## LaAu3Al2 [P6/mmm]
r2SCAN meta-GGA results
total magnetic moment per atom: 0.00 μ_B/atom

## ZnRu2Ta [Fm-3m]
r2SCAN meta-GGA results
total magnetic moment per atom: 0.00 μ_B/atom

## Pd2CaSrP2 [P-6m2]
r2SCAN meta-GGA results
total magnetic moment per atom: 0.00 μ_B/atom

## PtMgLiGe [F-43m]
r2SCAN meta-GGA results
total magnetic moment per atom: 0.00 μ_B/atom

## MgB8O6 [P-3]
r2SCAN meta-GGA results
total magnetic moment per atom: 0.00 μ_B/atom

## LiCa2SiN3 [C2/c]
r2SCAN meta-GGA results
total magnetic moment per atom: 0.00 μ_B/atom

## TcZrAs [P-62m]
r2SCAN meta-GGA results
remark: the magnetic order is undecided
total magnetic moment per atom: 0.02 μ_B/atom

## Pb2In2Ba [C2/m]
r2SCAN meta-GGA results
total magnetic moment per atom: 0.00 μ_B/atom

## Sr2HgWO6 [C2/m]
r2SCAN meta-GGA results
total magnetic moment per atom: 0.00 μ_B/atom

## CaZnSn [P63mc]
r2SCAN meta-GGA results
total magnetic moment per atom: 0.00 μ_B/atom

## WSeBr4 [Cm]
r2SCAN+rVV10 results
total magnetic moment per atom: 0.00 μ_B/atom

## LiZrSe2 [P-3m1]
r2SCAN+rVV10 results
total magnetic moment per atom: 0.00 μ_B/atom

## Ga3Cu4Nb6 [C2/m]
r2SCAN meta-GGA results
total magnetic moment per atom: 0.00 μ_B/atom

## pyrite-type Bi2Pt [Pa-3]
r2SCAN+rVV10 results
total magnetic moment per atom: 0.00 μ_B/atom

## TiNaRbSe3 [C2/c]
r2SCAN+rVV10 results
total magnetic moment per atom: 0.00 μ_B/atom

## TbTaOs2 [Fm-3m]
r2SCAN meta-GGA results
remark: 4f moments left out
total magnetic moment per atom: 0.00 μ_B/atom